Compound, Case, Functional, Shortest adsorbate-to-substrate Zn–Cu bond distance [Å], d(Zn–C) in the adsorbate [Å], Longest intra-adsorbate C-C bond length [Å], Longest Zn-N bond length in the adsorbate [Å], Longest C-N bond length in the adsorbate [Å]
Zn(iPr-amd) adsorbed on Cu(111), "iPr-amd: N,N'-diisopropylacetamidinate", rev-vdW-DF2, 2.47, 2.45, 1.53, 2.05, 1.45